Calculated properties

1. N2 Zr3 (R-3c, no. 167): PBEsol G-modulus 126 GPa, Young's modulus E 316 GPa
2. Ag3BiSe4 (C2/m), (42-1) surface: r²SCAN surface energy γ 0.3 J/m²
3. (1 0 0)-oriented K1 Mg1 P1 surface (P4/nmm, no. 129), against: water: band alignment (HSE06, as a correction to r2SCAN+rVV10) (remark: about 0.5 eV less on a face of like energy) HSE06 driving force for water oxidation at pH 7 -1.29 eV, lesser of the available HER and OER overpotentials in neutral water at the HSE06 level -1.29 eV
4. (1 0 0)-oriented Cd1 Cu2 Ge1 S2 Te2 surface (C2, no. 5): r²SCAN surface energy γ 0.3 J/m²